DFT results

| formula | space group | case | method | remark | result |
|---|---|---|---|---|---|
| amorphous phase of In-Ga-Zn-O with 4:2:3 cation stoichiometry | - | O atom (bonded to 2 In, 1 Ga and 1 Zn; to 2 In, 2 Ga and 1 Zn without the defect; 2.37 Å from the defect) at an O vacancy (charge +2; the missing O was bonded to 2 In and 1 Ga; nearest metals In at 2.3 Å, In at 2.3 Å, Ga at 2.4 Å, Zn at 2.6 Å and Zn at 3.4 Å) | LAK on r²SCAN geometries | such values missed their lab check; a learned potential made the glass | C_Q(¹⁷O) -2.96 MHz |
| Br atom elimination from BHBr upon gas-phase electron capture to leave the BH⁻ anion | - | - | CCSD(T)//ωB97X-D3(BJ) | not checked against measurements | thermochemical threshold E<sub>th</sub>(0 K) 3.39 eV |
| Al-terminated Al<sub>3</sub>Ta(110) with one Ta atom 1.3 Å below the surface replaced by Mg | - | - | BEEF-vdW on rescaled rev-vdW-DF2 geometries | the same calculation in rev-vdW-DF2 missed its lab check on pure metals | substitution energy of Mg for Ta relative to bulk Mg and bulk Ta 1.26 eV; solute segregation energy (zero at the corresponding site 4.0 Å deep, negative where this site is more stable) -0.42 eV |
| cubic indium monophosphide | F-43m, No. 216 | lithium dopant on an indium site (LiIn), net magnetization 1 μB (q = -1), 0 μB (q = -2) | HSE06 + one-dimensional multiphonon theory | from an extrapolated curve; near or past the s-wave limit, so it only shows fast capture; such values missed their lab check badly, and real capture can be far faster | hole-capture cross section of the -2 charge state at 300 K, direct multiphonon process 2.3e-12 cm²; hole-capture cross section of the -2 charge state at 150 K, direct multiphonon process 4.3e-12 cm²; hole-capture cross section of the -2 charge state at 450 K, direct multiphonon process 1.5e-12 cm²; hole capture coefficient C<sub>p</sub> at 300 K by direct multiphonon capture, initial charge state -2 3.3e-05 cm³/s; activation energy of the hole capture cross section near 300 K for charge state -2 -0.03 eV |
| clean CoSi<sub>2</sub>(111) surface with Si–Co–Si trilayer termination | - | surface Si atom (bonded to 3 Co and 2 Si, and to S of the adsorbate; level with the adsorbate-free surface's top heavy atom) beside intact adsorbed COS, 0.91 nm⁻² coverage | RPBE ΔSCF on r²SCAN+rVV10 geometries | its lab check passed, but had no case like this; at best metastable, as a reacted form is lower | Si 2p3/2 binding energy (referenced to the Fermi level, calibrated to one measured line) 99.54 eV; silicon 2p3/2 core-electron binding energy shift (ΔCEBE) from the same level in the substrate 0.04 eV |
| La<sub>3</sub>Pt<sub>4</sub>Zn<sub>4</sub> intermetallic | Immm, No. 71 | r2SCAN-relaxed structure, a < b < c | PBEsol | - | areal ballistic conductance for transport normal to the (001) plane 0.302 ×10¹⁵ S/m²; areal ballistic conductance for transport normal to the (100) plane 0.482 ×10¹⁵ S/m²; areal ballistic conductance for transport normal to the (010) plane 0.403 ×10¹⁵ S/m²; areal ballistic conductance for transport normal to the (110) plane 0.478 ×10¹⁵ S/m²; areal ballistic conductance for transport normal to the (101) plane 0.474 ×10¹⁵ S/m²; areal ballistic conductance for transport normal to the (011) plane 0.381 ×10¹⁵ S/m² |
| 3C-SiC:B (F-43m, 0.926% of Si sites, [B] = 4.5×10²⁰ cm⁻³) | - | periodically repeated neutral dopants, lattice constants fixed at the undoped r2SCAN values, no SOC | TASK on r²SCAN geometries | not checked against measurements | Fermi level position below the valence band maximum 0.061 eV; E<sub>C</sub> − E<sub>F</sub> 2.016 eV |
| gaseous AuF3⁺ | - | doublet, cation of: gold trifluoride | ωB97X-D3(BJ) | - | vibrational wavenumber in the harmonic approximation (mode 1 out of 6, lowest first) 112 cm-1; vibrational wavenumber in the harmonic approximation (mode 2 out of 6, lowest first) 190 cm-1; vibrational wavenumber in the harmonic approximation (mode 3 out of 6, lowest first) 261 cm-1; vibrational wavenumber in the harmonic approximation (mode 4 out of 6, lowest first) 662 cm-1; vibrational wavenumber in the harmonic approximation (mode 5 out of 6, lowest first) 697 cm-1; vibrational wavenumber in the harmonic approximation (mode 6 out of 6, lowest first) 699 cm-1 |